When a potassium substitutional on strontium (KSr) (11-fold site) in tetragonal Sn4Sr3Sb in I4/mcm, tetragonal (site fraction 1/12) is calculated with PBEsol, the DOS near EF (about ±0.4 eV) is 0.517 states/eV per atom. We ran PBEsol on a gold substitutional on copper (AuCu) (site 3 of 4) in rhombohedral AlCu4Pt3 in R3m, rhombohedral (6.25% Au doping) and found that its DOS near EF (about ±0.4 eV) is 0.588 states/eV per atom.